| formula | case | theory | remark | share of the assigned vibration in the band [%] |
|---|---|---|---|---|
| α-cristobalite SiO₂(101) surface with 4.9 single silanol groups per nm² | band of the rock of CH3 bonded to C (the lower in wavenumber of 2 such; 2 modes per cell) at the reacting site after the step O-H* + Hf(MeCp)2Me(OMe) → O-Hf(MeCp)2Me* + MeOH, lateral cell size 1.6 nm² | r2SCAN+rVV10 | the product may have lower forms | 67 |